Calculations on MgInSb (Pnma) with r2SCAN and r2SCAN+rVV10 yield an optical dielectric constant of 27.9, an ionic permittivity of 29.0, an optical refractive index of 5.28, a birefringence of 1.203, a sub-bandgap reflectance of 0.465 and an electronic contribution to the polarizability of 17.9 Å³ per formula unit.
With HSE06 with spin–orbit coupling, we obtain for electron transport in orthorhombic ZnAg2Ba2O2Se2 (Cmce, #64) a thermopower S with 1e+18 carriers/cm³ at 300 K of -322 uV/K, a thermopower S with 1e+19 carriers/cm³ at 300 K of -142 uV/K and a thermopower S with 1e+20 carriers/cm³ at 300 K of -39 uV/K.
With r²SCAN, we obtain for trigonal AgYS2 (P3m1, #156) a √⟨u²⟩ per Cartesian component for Ag at 0 K of 0.056 Å, a √⟨u²⟩ per Cartesian component for Y at 0 K of 0.042 Å and a √⟨u²⟩ per Cartesian component for S at 0 K of 0.052 Å.
Calculations on electron transport in tetragonal NbMgLaSrO6 (I-4, #82) with HSE06 with spin–orbit coupling yield a thermopower S with 1e+18 carriers/cm³ at 900 K of -827 uV/K, a thermopower S with 1e+19 carriers/cm³ at 900 K of -628 uV/K, a thermopower S with 1e+20 carriers/cm³ at 900 K of -430 uV/K and a thermopower S with 1e+21 carriers/cm³ at 900 K of -234 uV/K.
Calculations on tetragonal Hf2La2O5Te2 (I4/mmm, #139) with r2SCAN+rVV10 yield a mean on-site interatomic force constant (IFC) for La of 168 N/m, a mean on-site interatomic force constant (IFC) for Hf of 366 N/m, a mean on-site interatomic force constant (IFC) for O of 177 N/m and a mean on-site interatomic force constant (IFC) for Te of 103 N/m.
With r²SCAN, we obtain for SrNH (Pnma) a √⟨u²⟩ per Cartesian component for Sr at 298 K of 0.097 Å, a √⟨u²⟩ per Cartesian component for N at 298 K of 0.113 Å and a √⟨u²⟩ per Cartesian component for H at 298 K of 0.183 Å.
With r2SCAN with spin–orbit coupling, we obtain for holes in orthorhombic LaYO3 (Pnma) a thermopower S with 1e+18 carriers/cm³ at 300 K of 744 uV/K, a thermopower S with 1e+19 carriers/cm³ at 300 K of 546 uV/K, a thermopower S with 1e+20 carriers/cm³ at 300 K of 348 uV/K and a thermopower S with 1e+21 carriers/cm³ at 300 K of 155 uV/K.
With HSE06 with spin–orbit coupling, we obtain for electron transport in orthorhombic Sb2O6S (P2_12_12, #18) a thermopower S with 1e+18 carriers/cm³ at 300 K of -582 uV/K, a thermopower S with 1e+19 carriers/cm³ at 300 K of -386 uV/K, a thermopower S with 1e+20 carriers/cm³ at 300 K of -203 uV/K and a thermopower S with 1e+21 carriers/cm³ at 300 K of -86 uV/K.
Calculations on monoclinic Y3ONSe2 (C2/m, #12) (at 300 K) with r²SCAN yield a phonon frequency below which 50% of the heat is carried of 66 cm⁻¹ and a phonon frequency below which 90% of the heat is carried of 161 cm⁻¹.
Calculations on tetragonal LiSiBO4 (I-4, #82) with r²SCAN yield a piezoelectric stress coefficient e33 maximized over crystal orientation of 0.37 C/m2, a highest longitudinal piezoelectric charge constant d of 2.1 pC/N, a maximum shear piezoelectric coefficient d of 6.1 pC/N, a magnitude of the hydrostatic piezoelectric coefficient dh of 0.0 pC/N, a maximum longitudinal piezoelectric voltage coefficient of 39.2 mV m/N and a highest thickness coupling coefficient k_t² of 1.1 %.
With r2SCAN+U, we obtain for triclinic MnVO5P (P-1, #2) a gravimetric heat capacity at constant volume (298 K) of 0.627 J/g·K.
Calculations on wurtz-stannite MnCu2SiSe4 with r2SCAN and HSE06 yield an ε(0) of 8.6.